Calculations on tetragonal In1 Lu1 O8 V2 (I-4m2) with PET-MAD-S 1.6 (machine-learned potential) (remark: doubtful: the cell and its end members may not have kept one structure) yield a mixing energy relative to LuVO4 and InVO4 in the I41/amd structure of 7.995 meV per atom.